When a (10-10) film of CrPdP (ca. 11 Å thick, outermost chromium exchanged for molybdenum) is calculated with GGA-PBEsol, the total magnetic moment per atom is 0.56 μB per atom.

We ran HSE on neutral antisite Sb on the As sublattice (SbAs) in In₄N₂AsSb (space group Pmm2) (supercell of 32 atoms) and found that its mean density of states in a window of roughly ±0.4 eV centred on EF is 0.158 states/eV per atom.

When Ga replacing Si (GaSi) in Bi₂SiO₅ (space group Cmc2₁) (1-in-4 replacement) is calculated with HSE, the unit-cell edge length a is 15.38 angstrom, the unit-cell edge length b is 5.538 angstrom, the unit-cell edge length c is 5.466 angstrom, the avg. dopant–NN distance (4 neighbors) is 1.834 angstrom and the change in average atomic volume is 3.291 %.

When BiMnSe₃ (space group P2₁/m) is calculated with mBEEF, the mean density of states in a window of roughly ±0.2 eV centred on EF is 0.384 states/eV per atom, the spin polarisation in the vicinity of the Fermi level is 33.34 % and the largest local spin magnetic moment μ_spin is 3.657 Bohr magnetons.

When Ta₄NbMoC₃ (space group P3m1) is calculated with r²SCAN, the mean density of states in a window of roughly ±0.4 eV centred on EF is 0.321 states/eV per atom.

When the neutral Al self-interstitial (Alᵢ) in AgAl₇ (space group P4/mmm) (supercell size: 32 atoms, chemical potential limit: Al-rich) is calculated with r²SCAN (remark: doubtful), the E_form is 2.48 eV.

When Li replacing Sn (LiSn) in 2H-SnS₂ (space group P3̄m1) (x_Li = 11.1%) is calculated with r²SCAN+rVV10, the unit-cell edge length a is 3.697 angstrom, the unit-cell edge length c is 5.520 angstrom, the avg. dopant–NN distance (6 neighbors) is 2.606 angstrom and the change in average atomic volume is -5.652 %.

We ran TPSS on Hg replacing Zn (HgZn) in Cd₂ZnSSe₂ (space group P3m1) (1-in-4 replacement) (remark: doubtful: it includes the strain energy of another functional's geometry) and found that its substitution energy E_sub is 1.01 eV.

We ran r²SCAN on Na replacing Zr (Na_{Zr}) in Zr₂Ti₂VN₅ (space group R3̄m) (1-in-8 replacement) (remark: doubtful: the cells may differ in a second way, such as a distortion that only some of them made, so their differences needn't come from the stated change) and found that its mean density of states in a window of roughly ±0.4 eV centred on EF is 0.417 states/eV per atom.

We ran GGA-PBEsol on the (100) surface of LaNbPO (space group P4/nmm) (10.0 Å film) and found that its γ_surf is 1.55 J m⁻².

We ran GGA-PBEsol on a neutral Si vacancy (VSi) (site 3 of 10) in ordered Ge₀.₅Si₆.₅C (space group Cm) (32-atom supercell, referenced to the pure elements) and found that its E_form is 1.14 eV.

We ran r²SCAN-L on LaCo₂BP (space group I4mm) and found that its mean density of states in a window of roughly ±0.4 eV centred on EF is 0.614 states/eV per atom.

We ran r²SCAN+rVV10 on a neutral Se vacancy (Vac_{Se}) (next to 1 Mo and 2 V) in MoVSe₄ (space group Pmma) (24-atom supercell, referenced to the pure elements) (remark: doubtful: it includes the strain energy of another functional's geometry) and found that its E_form is 2.51 eV.

We ran GGA-PBEsol on the (100) TiSi surface (space group Cmmm) (12.6 Å thick film) and found that its E_vac − EF is 3.90 eV.

When neutral H at an interstitial site (Hᵢ) in Han purple (BaCuSi₂O₆) (space group I4/mmm) (40-atom supercell, referenced to the pure elements) is calculated with r²SCAN, the E_form is 1.72 eV.

When CoPtNi₂ (space group P4/mmm) is calculated with r²SCAN (remark: doubtful: it includes the strain energy of another functional's geometry), the formation energy per atom is -0.09 eV per atom.

We ran r²SCAN on Pt2PdNi3 (space group C2) and found that its mean density of states in a window of roughly ±0.4 eV centred on EF is 0.929 states/eV per atom, its spin polarisation in the vicinity of the Fermi level is -57.11 % and its largest local spin magnetic moment μ_spin is 1.010 Bohr magnetons.

When the (100) Ca₂Cu₃O₅ surface (space group Cmmm) (7.7 Å thick film) is calculated with GGA-PBEsol, the mean density of states in a window of roughly ±0.2 eV centred on EF is 0.636 states/eV per atom.

We ran GGA-PBEsol on Zn replacing Al (ZnAl) (next to 8 Al, 2 Nb, 1 Ta and 1 W) in TaNbWAl₉ (space group Fmm2) (1-in-27 replacement) and found that its substitution energy E_sub is -0.14 eV.

We ran r²SCAN on Hf₂TiPt₂NiAl₃ (space group Amm2) and found that its average volume per atom is 16.3 Å3/atom.

When Sc₂S₃ (space group P3̄m1) is calculated with MACE-MPA-0+D3(BJ) (machine-learned potential), the formation energy per atom is -1.98 eV per atom. When Sc2S3 (Fddd) is measured, the formation enthalpy is -1171.5 kJ/mol (298 K).

We ran optB88-vdW on Rh substituting for Ir in Ca2La2Ir (space group P2/m) (1 in 6) and found that its mean density of states in a window of roughly ±0.4 eV centred on EF is 0.929 states/eV per atom.

When a (010) film of TaW3 (about 9 Å thick ({110} on the underlying cubic axes), with Mo for the outermost Ta) is calculated with GGA-PBEsol, the mean nearest-neighbour (NN) spacing is 2.672 angstrom, the thickness excluding van der Waals radii is 6.626 angstrom and the substituent–host nearest-neighbor distance in the film is 2.637 angstrom.

When the (100) MgBeSn₂As₄ surface (space group I4̄) (14.4 Å thick film) is calculated with vdW-DF2, the electron affinity χ is 4.09 eV.